* reaction Ru(dmpd)2* + H* → Ru(dmpd)* + Hdmpd* on Ru(0001), Hdmpd: 2,4-dimethyl-1,3-pentadiene, dmpd: 2,4-dimethylpentadienyl: harmonic transition-state theory on RPBE//rev-vdW-DF2 (remark: the saddle is only one stage's, and another may be higher; DFT didn't follow the whole path) 200 °C forward rate constant per site at unit coverages, log10(k/s⁻¹) 0.6, 300 °C forward rate constant per site at unit coverages, log10(k/s⁻¹) 2.9, 400 °C forward rate constant per site at unit coverages, log10(k/s⁻¹) 4.4, base-10 logarithm of the per-site reverse rate constant in s⁻¹ at 300 °C and unit coverages -11.7